Simulation summary

When Cs2 K1 Na3 Rb2 S4 [Fmm2, no. 42] is calculated with r²SCAN, the harmonic mean of the directional hole effective masses is 1.898 mₑ, the frequency of the highest optical mode at Γ in the computed cell is 214.3 cm⁻¹ and the CsRbNa2S2–CsRbK2S2 mixing energy (P4mm endmembers as reference) is 14.74 meV/atom.

We ran optB88-vdW on Hg2 S1 Se4 Te1 Zn4 [C2, no. 5] (remark: doubtful: the gap is so narrow that the bands may be inverted) and found that its harmonic mean of the directional hole effective masses is 0.078 mₑ.

When Cd1 Cs2 F6 Zn1 [Fm-3m, no. 225] is calculated with r²SCAN (remark: doubtful), the harmonic mean of the directional hole effective masses is 1.125 mₑ.

We ran MS-B86bl on Cl5 Cs4 Tl1 [I4, no. 79] (remark: doubtful) and found that its harmonic mean of the directional hole effective masses is 2.350 mₑ.

We ran HSE12 on Cd1 Hg1 Mg1 Te4 Zn1 [Pm, no. 6] and found that its harmonic mean of the directional hole effective masses is 0.259 mₑ, its Voigt–Reuss–Hill shear modulus is 16.75 GPa, its VRH-averaged elastic modulus E is 44.35 GPa, its frequency of the highest optical mode at Γ in the computed cell is 251.8 cm⁻¹, its MgCd2ZnTe4–MgHg2ZnTe4 mixing energy (Pmm2 endmembers as reference) is 0.361 meV/atom and its Poisson's ratio ν_H in the Hill approximation is 0.324.

When Ba1 N2 Sn2 [R-3m, no. 166] is calculated with vdW-DF2 (remark: doubtful: it relaxed to a cell whose proportions differ from the given one's by over 8%), the harmonic mean of the directional hole effective masses is 0.220 mₑ, the Voigt–Reuss–Hill shear modulus is 14.29 GPa, the VRH-averaged elastic modulus E is 37.13 GPa, the single-crystal elastic constant C11 is 78.85 GPa and the single-crystal elastic constant C12 is 46.36 GPa.

When S2 Se1 Te1 Zn4 [Cm, no. 8] is calculated with r²SCAN, the harmonic mean of the directional hole effective masses is 0.338 mₑ, the frequency of the highest optical mode at Γ in the computed cell is 299.0 cm⁻¹ and the Zn4S3Te–Zn4Se3Te mixing energy (Cm endmembers as reference) is 8.279 meV/atom.

We ran PBEsol on K2CaSnGeS4 [Cm] (remark: doubtful) and found that its harmonic mean of the directional hole effective masses is 0.441 mₑ.

When As4 Cs1 K1 Mg4 Rb2 [I4mm, no. 107] is calculated with AM05, the harmonic mean of the directional hole effective masses is 0.623 mₑ.

When Ca1 K2 Mg1 P2 [P-4m2, no. 115] is calculated with mBJ (remark: doubtful), the harmonic mean of the directional hole effective masses is 2.923 mₑ.

We ran PBEsol on CaAlPO [P63mc] and found that its harmonic mean of the directional hole effective masses is 0.408 mₑ, its Voigt–Reuss–Hill shear modulus is 47.32 GPa, its VRH-averaged elastic modulus E is 118.8 GPa, its single-crystal elastic constant C11 is 154.8 GPa and its single-crystal elastic constant C12 is 53.32 GPa.

When Cl2 F1 Rb1 [P4/mmm, no. 123] is calculated with SCAN (remark: doubtful), the harmonic mean of the directional hole effective masses is 2.313 mₑ.

When Hg2 Mg4 S3 Se3 [P3m1, no. 156] is calculated with r²SCAN, the harmonic mean of the directional hole effective masses is 0.413 mₑ.

We ran r2SCAN+rVV10 on B2 F2 Pb1 S3 [P31m, no. 157] (remark: doubtful) and found that its harmonic mean of the directional hole effective masses is 0.541 mₑ and its frequency of the highest optical mode at Γ in the computed cell is 1020 cm⁻¹.

When Mg2 Pb1 Sn1 Te4 [Pmm2, no. 25] is calculated with r2SCAN+rVV10, the harmonic mean of the directional hole effective masses is 0.224 mₑ.

We ran PBEsol on BeMg3S2Te2 [R3m] and found that its harmonic mean of the directional hole effective masses is 0.438 mₑ, its Voigt–Reuss–Hill shear modulus is 17.28 GPa, its VRH-averaged elastic modulus E is 46.47 GPa, its single-crystal elastic constant C11 is 79.81 GPa and its single-crystal elastic constant C12 is 35.29 GPa.